Relaxed structures from a DFT study of an O dangling bond (backed by one Si) near the interface of SiO2 on Si(110)

They can include metastable forms and reference structures, such as a clean host or a free molecule. Learned potentials proposed many of the starting structures, and made any amorphous part.

A reaction's end (H6O73Si152), relaxed in r2SCAN:
231
Lattice="10.8886 0 0 0 11.5491 0 -0.1241 0.8352 31.0585" pbc="T T T"
Si 1.529 4.099 0.53
Si 1.507 0.319 0.608
Si 7.932 2.16 0.622
Si 7.965 6.084 0.637
Si 2.872 6.049 0.678
Si 1.442 7.901 0.67
Si 2.73 9.871 0.701
Si 6.635 0.21 0.83
Si 2.912 2.202 0.762
Si 6.678 4.135 0.844
Si 8.077 9.928 0.804
Si 6.694 8.038 0.857
Si 9.508 2.201 2.428
Si 0.035 4.116 2.43
Si 9.525 6.041 2.447
Si 0.019 0.299 2.488
Si 0.001 7.959 2.549
Si 9.549 9.91 2.618
Si 4.076 6.042 2.696
Si 3.998 9.885 2.689
Si 5.352 0.251 2.76
Si 4.057 2.208 2.785
Si 5.406 4.12 2.778
Si 5.388 7.995 2.773
Si 8.19 2.196 4.446
Si 1.299 0.282 4.502
Si 1.292 4.127 4.47
Si 8.194 6.042 4.454
Si 1.303 7.965 4.529
Si 6.822 0.271 4.573
Si 2.642 2.206 4.614
Si 6.84 4.121 4.594
Si 2.659 6.044 4.555
Si 6.834 7.971 4.596
Si 2.641 9.898 4.576
Si 8.186 9.9 4.553
Si 9.503 2.196 6.415
Si 10.854 4.126 6.421
Si 9.501 6.05 6.425
Si 5.429 0.276 6.476
Si 10.859 0.275 6.451
Si 4.061 2.203 6.49
Si 5.437 4.123 6.486
Si 4.062 6.043 6.457
Si 5.429 7.97 6.488
Si 10.859 7.968 6.469
Si 4.06 9.898 6.467
Si 9.51 9.897 6.488
Si 8.139 2.198 8.349
Si 1.348 0.273 8.374
Si 6.777 0.273 8.401
Si 2.705 2.201 8.405
Si 1.34 4.123 8.352
Si 6.78 4.123 8.408
Si 2.708 6.045 8.383
Si 8.136 6.051 8.357
Si 1.349 7.97 8.386
Si 6.773 7.973 8.419
Si 2.71 9.896 8.402
Si 8.136 9.896 8.399
Si 4.058 2.198 10.329
Si 9.506 2.195 10.272
Si -0.026 4.126 10.276
Si 5.42 4.123 10.329
Si 4.061 6.049 10.313
Si 9.504 6.053 10.277
Si -0.014 7.972 10.315
Si 5.422 7.974 10.349
Si 4.059 9.896 10.339
Si 9.511 9.893 10.309
Si -0.02 11.819 10.299
Si 5.418 11.821 10.324
Si 2.681 2.197 12.236
Si 8.144 2.193 12.198
Si 1.331 4.131 12.207
Si 6.789 4.125 12.241
Si 2.7 6.052 12.23
Si 8.148 6.053 12.206
Si 8.16 9.895 12.236
Si 1.331 11.814 12.237
Si 6.79 11.81 12.234
Si 1.337 7.975 12.258
Si 6.787 7.982 12.276
Si 2.7 9.898 12.271
Si 4.07 2.181 14.131
Si 9.521 2.191 14.101
Si -0.025 4.122 14.13
Si 4.084 6.067 14.137
Si 9.501 6.058 14.126
Si 5.42 11.82 14.15
Si 5.413 4.111 14.156
Si -0.019 7.974 14.196
Si 5.419 7.993 14.211
Si 4.039 9.902 14.224
Si 9.5 9.889 14.174
Si -0.021 11.814 14.168
Si 8.21 2.198 16.033
Si 1.458 4.104 15.963
Si 2.716 6.064 16.034
Si 8.074 6.05 15.993
Si 2.771 2.162 16.074
Si 6.784 4.093 16.065
Si 8.08 9.904 16.059
Si 1.324 11.846 16.111
Si 6.784 11.852 16.062
Si 1.302 7.966 16.163
Si 6.707 7.987 16.195
Si 2.672 9.897 16.18
Si 9.501 5.938 17.816
Si 9.632 2.327 17.936
Si 0.172 4.19 17.864
Si 4.119 2.179 18.02
Si 5.453 4.109 18.022
Si 4.028 5.983 17.974
Si 10.683 7.96 18.014
Si 9.418 9.959 17.963
Si -0.049 11.819 18.048
Si 5.458 11.796 18.008
Si 5.285 7.936 18.162
Si 3.992 9.973 18.167
O 8.585 2.761 19.141
O 8.587 5.516 19.133
H 3.212 2.185 19.208
O 0.997 4.333 19.302
O 3.087 5.948 19.324
O 6.433 11.708 19.335
O 6.366 4.134 19.405
O 8.533 10.083 19.356
O 0.859 11.607 19.408
O 6.093 7.664 19.594
O 3.13 10.284 19.552
Si 7.953 4.141 19.718
Si 1.898 5.329 20.218
Si 0.278 7.921 20.302
Si 7.434 10.843 20.26
Si 1.767 10.659 20.363
O 1.026 6.559 20.799
O 1.059 9.265 20.767
H 9.84 7.947 20.946
Si 6.107 8.181 21.121
O 6.658 9.702 21.106
O 8.293 4.128 21.273
O 8.097 11.884 21.303
O 2.501 4.508 21.459
O 1.962 11.463 21.741
O 4.623 8.217 21.786
O 6.979 7.2 22.093
O 3.111 2.1 22.376
O 4.96 3.986 22.36
Si 3.365 3.69 22.524
Si 8.739 4.603 22.731
Si 7.71 0.835 22.793
O 6.618 2.018 22.786
O 9.194 6.165 22.803
Si 2.095 0.98 22.947
O 9.982 3.724 23.243
Si 8.102 7.271 23.278
O 0.721 1.694 23.425
Si 6.093 3.418 23.385
Si 4.444 8.336 23.393
O 8.417 8.866 23.443
O 9.043 1.28 23.563
O 7.38 4.378 23.607
O 7.024 11.169 23.576
O 3.198 9.273 23.767
Si 10.224 2.294 23.966
O 4.128 6.86 24.002
O 5.818 8.929 24.031
O 2.942 4.058 24.054
Si 7.229 9.713 24.196
O 2.691 11.774 24.254
H 0.359 9.216 24.629
O 0.781 10.078 24.615
O 5.349 3.273 24.829
O 7.829 6.849 24.84
Si 2.381 10.263 24.757
Si 3.901 3.798 25.345
Si 3.615 6.696 25.535
O 10.138 2.536 25.574
O 2.011 6.959 25.628
O 7.598 9.917 25.758
O 10.295 7.165 25.91
O 9.086 4.887 26.126
O 4.006 5.231 26.102
Si 8.817 6.481 26.075
H 6.701 0.71 26.285
O 3.263 2.678 26.302
O 2.857 10.017 26.292
O 4.374 7.845 26.369
Si 9.472 3.439 26.741
Si 0.814 7.029 26.71
Si 6.777 10.887 26.783
O 5.305 10.285 26.957
Si 4.072 9.277 27.064
O 8.131 2.8 27.401
O 8.143 7.042 27.429
O 1.373 1.297 27.572
Si 2.651 2.268 27.727
O 0.886 5.74 27.654
O 1.026 8.29 27.686
O 10.479 3.576 28.006
O 7.481 10.856 28.239
O 9.865 12.017 28.346
O 2.181 3.615 28.503
O 9.694 9.413 28.496
O 3.741 1.47 28.623
Si 0.801 4.454 28.605
O 3.858 8.9 28.627
O 7.374 4.952 28.705
Si 0.543 12.114 28.747
O 5.928 2.834 28.846
Si 7.45 3.354 28.766
Si 7.418 6.551 28.78
O 5.909 7.144 28.859
Si 0.368 9.17 28.852
O 1.118 10.606 28.919
Si 8.937 10.793 28.884
Si 4.761 7.995 29.629
Si 4.808 2.048 29.69
O 8.302 2.911 30.086
O 8.296 6.982 30.086
O 0.674 1.326 30.173
O 0.566 4.872 30.15
O 0.482 8.499 30.315
O 3.764 6.995 30.427
O 5.533 0.884 30.546
O 8.863 10.874 30.492
O 5.516 8.995 30.646
H 3.546 10.706 30.616
O 4.012 3.028 30.703
H 5.593 5.031 30.772

A reaction's end (H6O73Si152), relaxed in r2SCAN:
231
Lattice="10.8886 0 0 0 11.5491 0 -0.1241 0.8352 31.0585" pbc="T T T"
Si 1.517 4.097 0.53
Si 1.516 0.32 0.608
Si 7.932 2.157 0.633
Si 7.959 6.086 0.636
Si 1.445 7.9 0.647
Si 2.862 6.039 0.692
Si 2.733 9.869 0.697
Si 6.628 0.211 0.836
Si 2.911 2.209 0.77
Si 6.679 4.133 0.847
Si 6.684 8.039 0.839
Si 8.072 9.931 0.797
Si 9.507 2.196 2.436
Si 0.027 4.115 2.43
Si 9.522 6.043 2.444
Si 0.018 0.295 2.484
Si 0.001 7.959 2.533
Si 9.543 9.906 2.614
Si 4.072 6.044 2.704
Si 3.995 9.886 2.69
Si 5.347 0.251 2.766
Si 4.057 2.212 2.791
Si 5.405 4.123 2.781
Si 5.386 7.997 2.766
Si 1.296 0.281 4.501
Si 8.187 2.195 4.45
Si 1.289 4.128 4.469
Si 8.193 6.044 4.453
Si 1.299 7.965 4.521
Si 6.82 0.27 4.576
Si 2.638 2.206 4.616
Si 6.84 4.122 4.596
Si 2.656 6.045 4.56
Si 6.831 7.972 4.592
Si 2.638 9.897 4.576
Si 8.185 9.899 4.552
Si 9.502 2.196 6.418
Si 10.852 4.126 6.422
Si 9.499 6.051 6.425
Si 5.427 0.275 6.478
Si 10.859 0.275 6.452
Si 4.06 2.203 6.492
Si 5.436 4.123 6.488
Si 4.06 6.043 6.461
Si 5.428 7.97 6.486
Si 10.859 7.969 6.466
Si 4.057 9.897 6.467
Si 9.509 9.897 6.488
Si 1.347 0.273 8.376
Si 6.776 0.273 8.402
Si 2.704 2.201 8.407
Si 8.138 2.198 8.352
Si 1.339 4.124 8.352
Si 6.78 4.123 8.41
Si 2.708 6.045 8.387
Si 8.135 6.051 8.357
Si 1.348 7.97 8.385
Si 6.773 7.973 8.417
Si 2.709 9.896 8.402
Si 8.136 9.896 8.399
Si 4.058 2.198 10.331
Si 9.506 2.195 10.274
Si -0.025 4.126 10.277
Si 5.421 4.123 10.333
Si 4.062 6.049 10.316
Si 9.504 6.053 10.278
Si -0.013 7.972 10.316
Si 5.422 7.974 10.349
Si 4.059 9.896 10.34
Si 9.512 9.893 10.31
Si -0.019 11.82 10.303
Si 5.418 11.821 10.325
Si 2.683 2.197 12.24
Si 8.145 2.193 12.201
Si 1.332 4.131 12.207
Si 6.79 4.124 12.246
Si 2.701 6.051 12.233
Si 8.149 6.053 12.207
Si 8.161 9.895 12.237
Si 1.332 11.815 12.242
Si 6.791 11.81 12.235
Si 1.338 7.975 12.26
Si 6.788 7.983 12.276
Si 2.701 9.899 12.272
Si 4.072 2.182 14.137
Si 9.523 2.191 14.104
Si -0.024 4.122 14.13
Si 4.085 6.065 14.14
Si 9.503 6.059 14.126
Si 5.417 4.112 14.165
Si -0.017 7.974 14.199
Si 5.418 7.992 14.21
Si 4.041 9.903 14.224
Si 9.502 9.889 14.174
Si -0.018 11.814 14.176
Si 5.423 11.821 14.151
Si 8.215 2.198 16.037
Si 1.458 4.103 15.963
Si 2.717 6.062 16.037
Si 8.083 6.053 15.998
Si 2.772 2.162 16.081
Si 6.79 4.096 16.076
Si 8.081 9.901 16.056
Si 1.324 11.845 16.125
Si 6.789 11.853 16.062
Si 1.306 7.967 16.167
Si 6.708 7.985 16.192
Si 2.675 9.897 16.18
Si 9.51 5.945 17.823
Si 9.634 2.325 17.943
Si 0.173 4.189 17.864
Si 4.124 2.181 18.026
Si 5.459 4.112 18.036
Si 4.025 5.982 17.978
Si 10.698 7.968 18.03
Si 9.411 9.951 17.964
Si 5.464 11.799 18.005
Si -0.056 11.809 18.062
Si 5.285 7.934 18.154
Si 3.999 9.977 18.161
O 8.582 2.765 19.141
O 8.586 5.524 19.132
H 3.219 2.179 19.215
O 1 4.33 19.301
O 3.082 5.956 19.329
O 6.435 11.71 19.335
O 6.371 4.142 19.421
O 8.515 10.057 19.352
O 0.831 11.563 19.433
O 3.14 10.301 19.547
O 6.093 7.652 19.589
Si 7.961 4.148 19.724
Si 1.898 5.323 20.22
Si 0.301 7.928 20.322
Si 7.428 10.834 20.257
Si 1.784 10.656 20.378
O 1.023 6.549 20.813
O 1.147 9.229 20.822
H 9.866 7.989 20.967
Si 6.095 8.176 21.108
O 6.633 9.7 21.101
O 8.331 4.138 21.271
O 8.108 11.864 21.297
O 2.502 4.501 21.458
O 4.589 8.223 21.755
O 1.989 11.463 21.751
O 6.91 7.199 22.128
O 4.963 4.004 22.347
O 3.128 2.097 22.382
Si 3.373 3.687 22.522
O 6.633 2.042 22.726
Si 8.754 4.623 22.734
Si 7.724 0.858 22.773
O 9.167 6.199 22.797
Si 2.114 0.977 22.968
H 2.247 8.939 23.161
O 10.006 3.76 23.256
Si 8.065 7.283 23.295
O 0.746 1.711 23.435
Si 6.104 3.425 23.358
Si 4.438 8.325 23.356
O 8.303 8.886 23.437
O 9.056 1.323 23.524
O 7.386 4.387 23.591
O 3.039 9.239 23.648
O 7.017 11.225 23.586
Si 10.241 2.314 23.964
O 4.109 6.882 23.991
O 5.68 9.075 24.036
O 2.957 4.067 24.051
Si 7.166 9.765 24.205
O 2.75 11.776 24.263
O 0.71 9.986 24.627
O 5.364 3.259 24.802
O 7.788 6.852 24.848
Si 2.163 10.375 24.882
Si 3.926 3.797 25.333
Si 3.616 6.693 25.542
O 10.137 2.543 25.572
O 2.018 6.933 25.615
O 7.509 9.928 25.769
O 10.27 7.114 25.898
O 9.017 4.867 26.113
O 4.055 5.235 26.081
Si 8.791 6.469 26.074
H 6.598 0.712 26.302
O 3.288 2.689 26.3
O 4.383 7.856 26.346
O 2.913 10.039 26.277
Si 9.461 3.441 26.738
Si 0.796 7.061 26.67
Si 6.736 10.902 26.824
Si 4.063 9.261 27.092
O 5.304 10.257 27.111
O 8.143 2.777 27.419
O 8.123 7.04 27.428
O 1.386 1.32 27.559
O 1.017 8.329 27.632
Si 2.659 2.296 27.723
O 0.893 5.796 27.664
O 10.482 3.617 27.986
O 7.503 10.917 28.243
O 9.886 12.046 28.355
O 2.184 3.651 28.479
O 9.697 9.439 28.502
O 3.738 1.494 28.628
Si 0.805 4.495 28.588
O 3.798 8.818 28.632
O 7.396 4.941 28.714
Si 0.565 12.13 28.738
Si 7.464 3.343 28.778
Si 7.412 6.541 28.782
Si 0.378 9.188 28.82
O 5.937 2.837 28.86
O 5.894 7.111 28.861
O 1.137 10.621 28.901
Si 8.955 10.825 28.888
Si 4.744 7.956 29.634
Si 4.806 2.061 29.699
O 8.311 2.901 30.101
O 0.568 4.879 30.145
O 8.288 6.986 30.086
O 0.707 1.341 30.166
O 0.51 8.502 30.279
O 3.775 6.952 30.457
O 8.872 10.899 30.498
O 5.519 0.891 30.557
O 5.502 8.981 30.628
H 3.555 10.707 30.616
O 4.01 3.045 30.708
H 5.597 5.022 30.774

A reaction's end (H6O73Si152), relaxed in r2SCAN:
231
Lattice="10.8886 0 0 0 11.5491 0 -0.1241 0.8352 31.0585" pbc="T T T"
Si 1.525 4.101 0.529
Si 1.508 0.321 0.61
Si 7.93 2.159 0.628
Si 7.963 6.084 0.637
Si 2.869 6.049 0.683
Si 1.443 7.902 0.662
Si 2.73 9.872 0.701
Si 6.631 0.21 0.833
Si 2.91 2.206 0.766
Si 6.677 4.135 0.846
Si 8.075 9.929 0.804
Si 6.692 8.038 0.856
Si 9.507 2.201 2.432
Si 0.033 4.117 2.429
Si 9.524 6.042 2.446
Si 0.018 0.299 2.489
Si -0.001 7.961 2.543
Si 9.546 9.91 2.619
Si 4.075 6.044 2.699
Si 3.997 9.886 2.691
Si 5.349 0.251 2.763
Si 4.056 2.21 2.787
Si 5.405 4.122 2.78
Si 5.387 7.997 2.774
Si 8.188 2.197 4.448
Si 1.297 0.283 4.503
Si 1.291 4.128 4.47
Si 8.193 6.044 4.454
Si 1.301 7.966 4.526
Si 6.821 0.272 4.575
Si 2.64 2.208 4.616
Si 6.84 4.123 4.595
Si 2.657 6.045 4.556
Si 6.832 7.972 4.597
Si 2.639 9.899 4.577
Si 8.185 9.902 4.554
Si 9.502 2.197 6.416
Si 10.853 4.127 6.422
Si 9.5 6.052 6.425
Si 5.427 0.278 6.477
Si 10.858 0.276 6.452
Si 4.06 2.205 6.491
Si 5.436 4.124 6.487
Si 4.061 6.044 6.458
Si 5.428 7.971 6.489
Si 10.858 7.97 6.468
Si 4.059 9.899 6.468
Si 9.509 9.899 6.488
Si 1.347 0.275 8.375
Si 6.776 0.275 8.402
Si 2.704 2.203 8.406
Si 8.138 2.2 8.351
Si 1.339 4.125 8.352
Si 6.779 4.125 8.409
Si 2.708 6.047 8.384
Si 8.135 6.053 8.357
Si 1.348 7.971 8.386
Si 6.772 7.974 8.419
Si 2.709 9.898 8.403
Si 8.135 9.898 8.399
Si 4.057 2.2 10.33
Si 9.506 2.197 10.273
Si -0.027 4.128 10.276
Si 5.42 4.125 10.33
Si 4.061 6.05 10.314
Si 9.503 6.055 10.277
Si -0.014 7.974 10.314
Si 5.421 7.976 10.35
Si 4.059 9.897 10.341
Si 9.511 9.895 10.309
Si -0.02 11.821 10.3
Si 5.417 11.823 10.325
Si 2.681 2.199 12.237
Si 8.144 2.195 12.199
Si 1.33 4.132 12.207
Si 6.789 4.126 12.242
Si 2.699 6.053 12.231
Si 8.148 6.055 12.206
Si 8.16 9.896 12.236
Si 1.33 11.816 12.238
Si 6.79 11.812 12.234
Si 1.336 7.977 12.258
Si 6.787 7.984 12.276
Si 2.699 9.9 12.272
Si 4.07 2.183 14.132
Si 9.52 2.192 14.103
Si -0.026 4.123 14.131
Si 4.084 6.068 14.136
Si 9.501 6.06 14.126
Si 5.413 4.113 14.157
Si -0.019 7.977 14.195
Si 5.418 7.995 14.211
Si 4.039 9.904 14.225
Si 9.499 9.892 14.174
Si -0.021 11.816 14.169
Si 5.42 11.822 14.15
Si 8.207 2.198 16.035
Si 1.459 4.106 15.963
Si 2.717 6.065 16.033
Si 8.074 6.053 15.993
Si 2.772 2.165 16.075
Si 6.784 4.095 16.066
Si 8.078 9.906 16.058
Si 1.325 11.848 16.113
Si 6.779 11.853 16.066
Si 1.304 7.968 16.16
Si 6.705 7.989 16.195
Si 2.674 9.899 16.183
Si 9.502 5.94 17.814
Si 9.631 2.33 17.936
Si 0.173 4.192 17.863
Si 4.118 2.182 18.023
Si 5.455 4.111 18.023
Si 4.029 5.985 17.973
Si 10.685 7.963 18.009
Si 9.418 9.961 17.959
Si -0.051 11.822 18.048
Si 5.454 11.796 18.014
Si 5.286 7.937 18.163
Si 3.987 9.971 18.176
O 8.586 2.764 19.142
O 8.588 5.519 19.132
H 3.21 2.191 19.21
O 0.997 4.335 19.302
O 3.088 5.949 19.323
O 6.435 11.712 19.337
O 6.368 4.137 19.406
O 8.536 10.084 19.354
O 0.852 11.605 19.412
O 6.102 7.664 19.589
O 3.114 10.268 19.561
Si 7.955 4.145 19.719
Si 1.9 5.329 20.216
Si 0.272 7.916 20.297
Si 7.436 10.844 20.258
Si 1.754 10.655 20.369
O 1.029 6.562 20.797
O 1.031 9.269 20.789
H 9.829 7.93 20.933
Si 6.117 8.179 21.117
O 6.661 9.703 21.103
O 8.299 4.133 21.272
O 8.106 11.88 21.303
O 2.504 4.508 21.457
O 4.634 8.21 21.783
O 1.937 11.453 21.755
O 6.995 7.203 22.087
O 3.108 2.096 22.364
O 4.963 3.978 22.354
Si 3.368 3.687 22.52
Si 8.742 4.604 22.732
Si 7.717 0.831 22.793
O 6.629 2.017 22.783
O 9.202 6.164 22.808
Si 2.098 0.982 22.951
O 9.982 3.718 23.241
Si 8.111 7.272 23.28
O 0.724 1.688 23.438
Si 6.097 3.415 23.382
Si 4.457 8.333 23.391
O 8.43 8.869 23.44
O 9.054 1.267 23.562
O 7.381 4.379 23.603
O 7.029 11.165 23.573
O 3.22 9.287 23.752
H 0.398 9.59 23.949
Si 10.223 2.293 23.973
O 4.132 6.861 23.999
O 5.832 8.922 24.029
O 2.947 4.049 24.05
Si 7.24 9.711 24.199
O 2.698 11.768 24.249
O 0.817 9.922 24.745
O 5.353 3.266 24.823
O 7.82 6.852 24.836
Si 2.402 10.254 24.764
Si 3.907 3.796 25.343
Si 3.612 6.693 25.531
O 10.132 2.536 25.578
O 2.01 6.942 25.615
O 7.607 9.919 25.758
O 10.28 7.141 25.911
O 9.05 4.875 26.119
O 4.018 5.23 26.094
Si 8.805 6.475 26.074
O 3.267 2.678 26.3
O 2.878 10.044 26.299
H 6.691 12.252 26.285
O 4.364 7.847 26.366
Si 9.464 3.441 26.744
Si 0.808 7.047 26.688
Si 6.784 10.883 26.788
O 5.322 10.264 26.975
Si 4.074 9.275 27.071
O 8.134 2.79 27.413
O 8.125 7.038 27.425
O 1.371 1.308 27.572
Si 2.649 2.279 27.727
O 0.89 5.767 27.656
O 1.032 8.306 27.664
O 10.478 3.598 27.999
O 7.489 10.864 28.242
O 9.87 12.022 28.351
O 2.181 3.631 28.493
O 9.699 9.417 28.499
O 3.736 1.479 28.626
Si 0.803 4.477 28.596
O 3.852 8.893 28.631
O 7.379 4.948 28.712
Si 0.548 12.119 28.747
Si 7.452 3.349 28.773
Si 7.412 6.547 28.781
Si 0.377 9.174 28.838
O 5.929 2.834 28.852
O 5.902 7.135 28.863
O 1.125 10.613 28.916
Si 8.945 10.796 28.888
Si 4.757 7.989 29.633
Si 4.804 2.052 29.694
O 8.303 2.907 30.094
O 0.567 4.879 30.147
O 8.292 6.984 30.086
O 0.68 1.331 30.175
O 0.497 8.498 30.301
O 3.763 6.99 30.434
O 8.866 10.877 30.497
O 5.526 0.886 30.551
O 5.514 8.993 30.646
H 3.549 10.708 30.619
O 4.009 3.034 30.706
H 5.591 5.03 30.775

A reaction's end (H6O73Si152), relaxed in r2SCAN:
231
Lattice="10.8886 0 0 0 11.5491 0 -0.1241 0.8352 31.0585" pbc="T T T"
Si 1.516 4.112 0.517
Si 1.478 0.318 0.595
Si 7.909 2.16 0.629
Si 7.943 6.083 0.634
Si 2.853 6.063 0.666
Si 1.408 7.906 0.661
Si 2.704 9.871 0.692
Si 6.613 0.209 0.838
Si 2.886 2.204 0.752
Si 6.656 4.135 0.847
Si 6.671 8.04 0.84
Si 8.057 9.929 0.812
Si 9.494 2.204 2.427
Si 0.021 4.121 2.42
Si 9.508 6.044 2.443
Si 0.003 0.301 2.485
Si 10.873 7.96 2.552
Si 9.533 9.91 2.622
Si 4.057 6.05 2.688
Si 3.978 9.886 2.68
Si 5.33 0.253 2.764
Si 4.034 2.209 2.777
Si 5.381 4.123 2.777
Si 5.373 7.999 2.763
Si 8.177 2.2 4.444
Si 1.287 0.284 4.498
Si 1.28 4.13 4.463
Si 8.18 6.044 4.45
Si 1.291 7.966 4.53
Si 6.809 0.274 4.571
Si 2.628 2.209 4.612
Si 6.825 4.124 4.589
Si 2.648 6.047 4.552
Si 6.821 7.974 4.588
Si 2.63 9.899 4.573
Si 8.173 9.903 4.555
Si 10.851 0.277 6.448
Si 9.495 2.199 6.411
Si 10.846 4.129 6.417
Si 9.492 6.052 6.421
Si 5.421 0.279 6.475
Si 4.054 2.205 6.485
Si 5.43 4.125 6.485
Si 4.055 6.045 6.455
Si 5.422 7.971 6.484
Si 10.851 7.97 6.471
Si 4.053 9.9 6.463
Si 9.503 9.899 6.487
Si 8.137 2.2 8.349
Si 1.337 4.126 8.347
Si 1.345 0.275 8.369
Si 6.775 0.275 8.397
Si 2.702 2.203 8.402
Si 6.778 4.125 8.406
Si 2.707 6.047 8.385
Si 8.133 6.053 8.355
Si 1.347 7.971 8.387
Si 6.77 7.974 8.415
Si 2.708 9.898 8.4
Si 8.133 9.898 8.4
Si 4.06 2.2 10.324
Si 9.509 2.197 10.27
Si -0.023 4.129 10.273
Si 5.423 4.125 10.329
Si 4.064 6.051 10.316
Si 9.507 6.055 10.274
Si -0.01 7.973 10.318
Si 5.425 7.976 10.348
Si 4.062 9.897 10.337
Si 9.514 9.894 10.309
Si -0.017 11.821 10.296
Si 5.422 11.823 10.321
Si 2.688 2.198 12.232
Si 8.154 2.196 12.2
Si 1.34 4.133 12.202
Si 6.798 4.128 12.24
Si 2.708 6.053 12.238
Si 8.157 6.057 12.205
Si 8.168 9.894 12.239
Si 1.339 11.814 12.23
Si 6.8 11.811 12.227
Si 1.345 7.976 12.261
Si 6.794 7.983 12.274
Si 2.708 9.898 12.272
Si 4.083 2.183 14.124
Si 9.541 2.194 14.101
Si -0.009 4.129 14.127
Si 4.093 6.069 14.149
Si 9.515 6.063 14.124
Si 5.431 11.819 14.139
Si 5.425 4.114 14.157
Si 0 7.976 14.206
Si 5.43 7.991 14.212
Si 4.051 9.9 14.225
Si 9.512 9.887 14.177
Si -0.008 11.812 14.162
Si 8.231 2.196 16.032
Si 1.48 4.116 15.958
Si 8.092 6.049 15.991
Si 6.804 11.853 16.041
Si 2.781 2.169 16.062
Si 6.805 4.09 16.059
Si 2.745 6.074 16.066
Si 8.092 9.897 16.063
Si 1.347 11.845 16.096
Si 1.32 7.971 16.182
Si 6.719 7.98 16.198
Si 2.702 9.898 16.194
Si 9.521 5.931 17.812
Si 9.659 2.317 17.932
Si 0.193 4.183 17.855
Si 4.127 2.187 18.004
Si 5.483 4.101 18.017
Si 4.067 5.979 18.015
Si 10.696 7.951 18.037
Si 9.435 9.957 17.965
Si -0.023 11.806 18.025
Si 5.487 11.824 17.982
Si 5.331 7.94 18.192
Si 4.044 9.984 18.179
O 8.604 5.508 19.128
H 3.233 2.182 19.201
O 8.636 2.753 19.159
O 1.02 4.315 19.291
O 6.497 11.81 19.29
O 6.397 4.104 19.402
O 3.148 5.88 19.376
O 8.561 10.125 19.367
O 0.895 11.567 19.368
O 6.194 7.71 19.608
O 3.198 10.31 19.568
Si 7.982 4.129 19.715
Si 1.931 5.27 20.239
Si 7.463 10.933 20.23
Si 0.343 7.894 20.321
Si 1.809 10.655 20.352
O 1.145 9.235 20.738
O 1.074 6.52 20.808
H 9.92 7.943 21.002
Si 6.209 8.272 21.118
O 6.635 9.826 21.074
O 8.311 4.147 21.275
O 8.131 11.949 21.298
O 2.483 4.394 21.471
O 1.948 11.489 21.707
O 4.763 8.157 21.831
O 7.251 7.444 22.081
O 4.951 3.936 22.368
O 3.155 2.019 22.519
Si 3.358 3.62 22.568
Si 8.744 4.579 22.745
Si 7.756 0.846 22.805
O 9.287 6.124 22.842
O 6.671 2.025 22.854
Si 2.076 0.9 23.002
O 9.945 3.673 23.273
Si 8.261 7.264 23.315
O 0.731 1.711 23.424
Si 6.091 3.425 23.41
Si 4.519 8.3 23.433
O 7.088 11.131 23.542
O 9.08 1.212 23.618
O 7.354 4.434 23.586
O 8.712 8.934 23.647
O 3.296 9.236 23.787
Si 10.241 2.259 24.006
O 4.233 6.815 24.038
O 5.982 8.848 24.023
H 9.656 9.184 23.979
O 2.954 4.069 24.081
Si 7.261 9.762 24.305
O 2.519 11.597 24.281
O 0.635 9.62 24.458
Si 2.126 10.033 24.69
O 7.875 6.893 24.841
O 5.361 3.278 24.856
Si 3.905 3.793 25.376
O 10.143 2.516 25.608
Si 3.656 6.681 25.557
O 2.057 6.941 25.635
O 7.59 9.995 25.846
O 10.295 7.094 25.904
O 9.02 4.844 26.112
O 4.03 5.216 26.145
Si 8.826 6.445 26.101
O 2.717 9.882 26.25
O 3.259 2.66 26.313
H 6.628 0.758 26.354
O 4.416 7.845 26.372
Si 0.829 7.03 26.678
Si 9.451 3.419 26.76
O 5.208 10.322 26.904
Si 6.681 10.935 26.855
Si 3.983 9.275 27.019
O 8.114 2.773 27.416
O 8.125 7.02 27.429
O 1.337 1.287 27.573
O 0.914 5.718 27.608
Si 2.625 2.245 27.73
O 0.966 8.25 27.713
O 10.448 3.599 28.022
O 7.397 10.871 28.302
O 9.814 12.012 28.338
O 2.159 3.591 28.509
O 9.626 9.411 28.497
O 3.711 1.446 28.634
Si 0.799 4.465 28.59
O 3.834 8.909 28.601
O 7.333 4.938 28.694
Si 0.497 12.101 28.738
O 5.903 2.809 28.841
Si 7.421 3.34 28.77
Si 7.388 6.536 28.781
Si 0.304 9.156 28.848
O 5.889 7.146 28.854
O 1.059 10.591 28.91
Si 8.885 10.797 28.896
Si 4.735 8.011 29.605
Si 4.78 2.034 29.694
O 8.274 2.911 30.093
O 0.565 4.901 30.132
O 8.275 6.96 30.083
O 0.63 1.312 30.168
O 0.417 8.51 30.327
O 3.744 7.013 30.416
O 8.846 10.886 30.504
O 5.507 0.877 30.558
O 5.499 9.006 30.626
H 3.518 10.701 30.606
O 3.992 3.027 30.7
H 5.573 5.031 30.773
